First-principles data

CrCu₂Rb₂Te₄ in C2/m, No. 12 by r2SCAN+rVV10 -> rubidium 4p occupation number per atom 6.0, centre of gravity of the occupied Rb 4p states with respect to the Fermi energy -11.73 eV, copper 3d occupation number per atom 9.8, centre of gravity of the occupied Cu 3d states with respect to the Fermi energy -2.44 eV, chromium 3d occupation number per atom 4.8, centre of gravity of the occupied Cr 3d states with respect to the Fermi energy -2.08 eV
La2Pt9Ga16 in Immm by r²SCAN -> density of states at the Fermi level 0.31 per eV per atom
AlNiGd₃S₇ in P6₃, No. 173 by r²SCAN -> basal-plane hole effective mass 4.6 mₑ, effective mass of holes in the c direction 2.9 mₑ
Au₃Mg₂Ca₃ in P6₃/mcm, No. 193 by r²SCAN -> real part of the dielectric function at 633 nm -11, ε_2 at 633 nm 13
Ba₃Li₄P₄ in Immm, No. 71 by r2SCAN shifted to the HSE06 gap -> n(0) 2.77, ε_inf 7.66, refractive index at 589 nm 3.10, long-wavelength Δn 0.062, optical anisotropy Δn (589 nm) 0.207, absorption threshold for vertical transitions at α = 1 μm⁻¹ 1.73 eV
BiPb₂F₁₁ in Ibam, No. 72 by r²SCAN -> computed min. direct gap 2.34 eV, computed SOC-corrected band gap 1.56 eV
Mo2(PO4)3 in P1 by r2SCAN+U -> valence-band hole effective mass at an angle of 19° to the reciprocal axis c* 3.3 mₑ, m* of holes at 10° from the a-axis 4.0 mₑ, hole effective mass m_h* at 20° to the [011] axis 22 mₑ
Cu₃FrSeS in P3m1, No. 156 by r2SCAN+rVV10 -> mean atoms-in-molecules (AIM) charge on Fr 0.83 e, mean atoms-in-molecules (AIM) charge on Cu 0.28 e, mean atoms-in-molecules (AIM) charge on Se -0.76 e, mean atoms-in-molecules (AIM) charge on S -0.89 e